Computed values

| Compound | System | Method | Remark | Result |
|---|---|---|---|---|
| amorphous oxide with a metal composition of In:Ga:Zn = 1:3:2 | O atom (neighbours Ga at 1.82 Å (which has 4 O), Zn at 1.90 Å (4 O), In at 2.18 Å (5 O); 3.05 Å from the defect) at an O vacancy (charge 0; the missing O was bonded to 2 Ga and 1 Zn; nearest metals Ga at 1.7 Å, Ga at 1.7 Å, Zn at 2.8 Å, Ga at 3.2 Å and Ga at 3.3 Å), spectral broadening 1 eV, measured ZnO peak used as the energy calibration standard | r2SCAN with a full core hole | such values missed their lab check; a learned potential made the glass | O K-edge absorption onset at a cross section of 0.25 Mb 532.01 eV; O K-edge XAS centroid (528–548 eV) 538.42 eV; photon energy of the 1st of 2 absorption maxima at the oxygen K edge 533.3 eV; energy position of oxygen K-edge XANES peak 2 of 2 536.3 eV |
| amorphous InGaO_x (In/Ga = 3/1) | O atom (neighbours Ga at 2.02 Å (which has 5 O), In at 2.08 Å (6 O), In at 2.14 Å (6 O), In at 2.64 Å (6 O)), defect-free quenched configuration #5, spectral broadening 1 eV, measured ZnO peak used as the energy calibration standard | r2SCAN with a full core hole | such values missed their lab check; a learned potential made the glass | O K-edge absorption onset at a cross section of 0.25 Mb 531.40 eV; O K-edge XAS centroid (528–548 eV) 538.61 eV; photon energy of the 1st of 2 absorption maxima at the oxygen K edge 532.7 eV; energy position of oxygen K-edge XANES peak 2 of 2 540.1 eV |
| amorphous In-Ga-Zn oxide (In:Ga:Zn = 1:1:4) | O atom (neighbours Ga at 1.83 Å (which has 4 O), Zn at 1.92 Å (4 O), In at 2.09 Å (6 O)), defect-free, quenched sample 6, 1 eV broadening, energy scale calibrated to ZnO's measured peak | r2SCAN with a full core hole | such values missed their lab check; a learned potential made the glass | O K-edge absorption onset at a cross section of 0.25 Mb 532.27 eV; O K-edge XAS centroid (528–548 eV) 538.37 eV; photon energy of the 1st of 3 absorption maxima at the oxygen K edge 534.1 eV; energy position of oxygen K-edge XANES peak 2 of 3 536.0 eV; O K-edge XANES peak position (peak 3 of 3) 540.0 eV |
| amorphous oxide with a metal composition of In:Ga:Zn = 1:4:1 | O atom (neighbours Zn at 1.93 Å (which has 5 O), Zn at 1.95 Å (4 O), Ga at 2.05 Å (5 O), In at 2.47 Å (4 O); 3.47 Å from the defect) at an O vacancy (charge 0; the missing O was bonded to 1 In, 1 Ga and 1 Zn; nearest metals Ga at 1.5 Å, In at 1.8 Å, Zn at 2.5 Å, Ga at 3.3 Å and Ga at 3.5 Å), spectral broadening 1 eV, measured ZnO peak used as the energy calibration standard | LAK with a full core hole on r2SCAN geometries | such values missed their lab check; a learned potential made the glass | O K-edge absorption onset at a cross section of 0.25 Mb 531.78 eV; O K-edge XAS centroid (528–548 eV) 538.45 eV; photon energy of the 1st of 3 absorption maxima at the oxygen K edge 534.8 eV; energy position of oxygen K-edge XANES peak 2 of 3 537.8 eV; O K-edge XANES peak position (peak 3 of 3) 546.4 eV |
| amorphous oxide with a metal composition of In:Ga:Zn = 1:2:1 | O atom (neighbours Ga at 1.86 Å (which has 4 O), Ga at 1.88 Å (4 O), Zn at 2.08 Å (4 O)), defect-free, quenched sample 5, rearranged to a lower-energy structure, broadened by 1 eV, energy axis aligned to the experimental ZnO peak | LAK with a full core hole on r2SCAN geometries | such values missed their lab check; a learned potential made the glass | O K-edge absorption onset at a cross section of 0.25 Mb 532.21 eV; O K-edge XAS centroid (528–548 eV) 538.41 eV; photon energy of the 1st of 2 absorption maxima at the oxygen K edge 534.7 eV; energy position of oxygen K-edge XANES peak 2 of 2 538.2 eV |
| amorphous GaZnO_x (Ga/Zn = 2/1) | O atom (neighbours Ga at 1.83 Å (which has 4 O), Ga at 1.87 Å (5 O), Zn at 1.95 Å (4 O)), defect-free quenched configuration #1, spectral broadening 1 eV, measured ZnO peak used as the energy calibration standard | LAK with a full core hole on r2SCAN geometries | such values missed their lab check; a learned potential made the glass | O K-edge absorption onset at a cross section of 0.25 Mb 532.63 eV; O K-edge XAS centroid (528–548 eV) 538.48 eV; photon energy of the 1st of 2 absorption maxima at the oxygen K edge 534.8 eV; energy position of oxygen K-edge XANES peak 2 of 2 540.0 eV |
| amorphous In-Ga oxide (In:Ga = 1:1) | O atom (neighbours Ga at 1.94 Å (which has 4 O), Ga at 1.97 Å (5 O), In at 2.04 Å (4 O)), defect-free, quenched sample 7, 1 eV broadening, energy scale calibrated to ZnO's measured peak | LAK with a full core hole on r2SCAN geometries | such values missed their lab check; a learned potential made the glass | O K-edge absorption onset at a cross section of 0.25 Mb 530.60 eV; O K-edge XAS centroid (528–548 eV) 538.77 eV; photon energy of the 1st of 3 absorption maxima at the oxygen K edge 531.1 eV; energy position of oxygen K-edge XANES peak 2 of 3 534.6 eV; O K-edge XANES peak position (peak 3 of 3) 541.1 eV |
| amorphous In-Ga-Zn oxide (In:Ga:Zn = 5:1:6) | O atom (neighbours Zn at 1.98 Å (which has 5 O), Zn at 2.02 Å (4 O), In at 2.20 Å (6 O), In at 2.33 Å (5 O)), defect-free, quenched sample 5, 1 eV broadening, energy scale calibrated to ZnO's measured peak | LAK with a full core hole on r2SCAN geometries | such values missed their lab check; a learned potential made the glass | O K-edge absorption onset at a cross section of 0.25 Mb 531.95 eV; O K-edge XAS centroid (528–548 eV) 538.19 eV; photon energy of the 1st of 3 absorption maxima at the oxygen K edge 533.8 eV; energy position of oxygen K-edge XANES peak 2 of 3 538.8 eV; O K-edge XANES peak position (peak 3 of 3) 542.2 eV |
| amorphous InGaZnO4 of low density (5.24 g/cm³) | O atom (neighbours Ga at 1.88 Å (which has 4 O), Zn at 1.95 Å (4 O), In at 2.13 Å (6 O), Zn at 2.16 Å (4 O)), defect-free, quenched sample 7, 1 eV broadening, energy scale calibrated to ZnO's measured peak | r2SCAN with a full core hole | such values missed their lab check; a learned potential made the glass | O K-edge absorption onset at a cross section of 0.25 Mb 532.15 eV; O K-edge XAS centroid (528–548 eV) 538.65 eV; photon energy of the 1st of 2 absorption maxima at the oxygen K edge 534.7 eV; energy position of oxygen K-edge XANES peak 2 of 2 538.4 eV |
| amorphous In-Ga-Zn oxide (In:Ga:Zn = 1:3:6) | O atom (neighbours Zn at 1.97 Å (which has 4 O), Zn at 2.04 Å (4 O), In at 2.09 Å (5 O), In at 2.33 Å (6 O); 2.45 Å from the defect) at an O vacancy (charge 0; the missing O was bonded to 1 Ga and 3 Zn; nearest metals Ga at 1.4 Å, Zn at 1.7 Å, Zn at 1.8 Å, Zn at 2.5 Å and Zn at 3.5 Å), 1 eV broadening, energy scale calibrated to ZnO's measured peak | r2SCAN with half a core hole | such values missed their lab check; a learned potential made the glass | O K-edge absorption onset at a cross section of 0.25 Mb 531.36 eV; O K-edge XAS centroid (528–548 eV) 538.53 eV; photon energy of the 1st of 3 absorption maxima at the oxygen K edge 533.2 eV; energy position of oxygen K-edge XANES peak 2 of 3 538.6 eV; O K-edge XANES peak position (peak 3 of 3) 541.2 eV |
| amorphous InGaO_x (In/Ga = 1/2) | O atom (neighbours Ga at 1.84 Å (which has 4 O), Ga at 1.84 Å (4 O), Ga at 1.89 Å (5 O)), defect-free quenched configuration #3, spectral broadening 1 eV, measured ZnO peak used as the energy calibration standard | LAK with a full core hole on r2SCAN geometries | such values missed their lab check; a learned potential made the glass | O K-edge absorption onset at a cross section of 0.25 Mb 533.37 eV; O K-edge XAS centroid (528–548 eV) 538.85 eV; photon energy of the 1st of 2 absorption maxima at the oxygen K edge 535.8 eV; energy position of oxygen K-edge XANES peak 2 of 2 545.8 eV |
| amorphous InZnO_x (In/Zn = 1/5) | O atom (neighbours Zn at 1.98 Å (which has 4 O), Zn at 2.01 Å (4 O), Zn at 2.02 Å (4 O), Zn at 2.14 Å (4 O), Zn at 2.24 Å (4 O); 2.37 Å from the defect) at an O vacancy (charge +2; the missing O was bonded to 4 Zn; nearest metals Zn at 1.7 Å, Zn at 2.4 Å, Zn at 2.7 Å, Zn at 2.9 Å and In at 3.1 Å), spectral broadening 1 eV, measured ZnO peak used as the energy calibration standard | r2SCAN with half a core hole | such values missed their lab check; a learned potential made the glass; includes a lasting rearrangement of the glass | O K-edge absorption onset at a cross section of 0.25 Mb 532.04 eV; O K-edge XAS centroid (528–548 eV) 538.62 eV; photon energy of the 1st of 2 absorption maxima at the oxygen K edge 535.0 eV; energy position of oxygen K-edge XANES peak 2 of 2 544.8 eV |
| amorphous InGaO_x (In/Ga = 1/5) | O atom (neighbours Ga at 1.85 Å (which has 4 O), Ga at 1.91 Å (4 O), Ga at 1.96 Å (4 O); 2.23 Å from the defect) at an O vacancy (charge +2; the missing O was bonded to 3 Ga; nearest metals Ga at 1.8 Å, Ga at 2.3 Å, Ga at 2.4 Å, Ga at 2.5 Å and In at 3.5 Å), spectral broadening 1 eV, measured ZnO peak used as the energy calibration standard | r2SCAN with half a core hole | such values missed their lab check; a learned potential made the glass | O K-edge absorption onset at a cross section of 0.25 Mb 532.96 eV; O K-edge XAS centroid (528–548 eV) 539.05 eV; photon energy of the 1st of 3 absorption maxima at the oxygen K edge 535.0 eV; energy position of oxygen K-edge XANES peak 2 of 3 539.9 eV; O K-edge XANES peak position (peak 3 of 3) 546.0 eV |
| amorphous GaZnO_x (Ga/Zn = 1/5) | O atom (neighbours Zn at 1.92 Å (which has 4 O), Zn at 1.96 Å (4 O), Zn at 2.04 Å (5 O), Zn at 2.07 Å (4 O)), defect-free quenched configuration #3, spectral broadening 1 eV, measured ZnO peak used as the energy calibration standard | LAK with a full core hole on r2SCAN geometries | such values missed their lab check; a learned potential made the glass | O K-edge absorption onset at a cross section of 0.25 Mb 531.90 eV; O K-edge XAS centroid (528–548 eV) 538.46 eV; photon energy of the 1st of 2 absorption maxima at the oxygen K edge 535.3 eV; energy position of oxygen K-edge XANES peak 2 of 2 545.5 eV |
| amorphous oxide with a metal composition of In:Ga:Zn = 2:1:3 | O atom (neighbours Zn at 1.86 Å (which has 3 O), In at 2.15 Å (6 O), In at 2.17 Å (6 O), In at 2.31 Å (5 O); 2.54 Å from the defect) at an O vacancy (charge 0; the missing O was bonded to 2 In, 1 Ga and 1 Zn; nearest metals Ga at 1.7 Å, In at 2.1 Å, In at 2.4 Å, Zn at 2.7 Å and Zn at 2.9 Å), spectral broadening 1 eV, measured ZnO peak used as the energy calibration standard | LAK with a full core hole on r2SCAN geometries | such values missed their lab check; a learned potential made the glass; it may ionize in a larger cell | O K-edge absorption onset at a cross section of 0.25 Mb 531.62 eV; O K-edge XAS centroid (528–548 eV) 538.57 eV; photon energy of the 1st of 3 absorption maxima at the oxygen K edge 534.0 eV; energy position of oxygen K-edge XANES peak 2 of 3 536.8 eV; O K-edge XANES peak position (peak 3 of 3) 541.6 eV |
| amorphous InGaO_x (In/Ga = 2/1) | O atom (neighbours In at 2.07 Å (which has 5 O), In at 2.08 Å (5 O), In at 2.24 Å (6 O)), defect-free quenched configuration #5, spectral broadening 1 eV, measured ZnO peak used as the energy calibration standard | r2SCAN with a full core hole | such values missed their lab check; a learned potential made the glass | O K-edge absorption onset at a cross section of 0.25 Mb 530.69 eV; O K-edge XAS centroid (528–548 eV) 538.25 eV; photon energy of the 1st of 3 absorption maxima at the oxygen K edge 532.7 eV; energy position of oxygen K-edge XANES peak 2 of 3 537.1 eV; O K-edge XANES peak position (peak 3 of 3) 539.8 eV |